First-principles data

LAK gives I substituting for Se (3-fold site) in Na2TaVSe4 (space group P-6m2) (1 in 16) (remark: doubtful) a net spin moment of the cell of 7.037 μB.
r²SCAN predicts that a Ni dopant on a Si site (Ni_Si) in wurtzite-stannite Cu2ZnSiSe4 (1/4 substitution) (remark: doubtful: the moment doesn't fit the electron count, so bands are partly filled on this k-mesh) has a net spin moment of the cell of 2.178 μB and a largest spin moment on one atom of 1.254 μB.
GAM gives a Ga dopant on a Pb site (Ga_Pb) in CsAgPbF6 (space group P312) (dopant: Ga, 25%) a net spin moment of the cell of 0.992 μB and a largest spin moment on one atom of 0.216 μB.
HLE17 gives Hg substituting for Ag in KAgF4 (space group I4/mcm) (1 in 4) a net spin moment of the cell of 1.002 μB and a largest spin moment on one atom of 0.241 μB.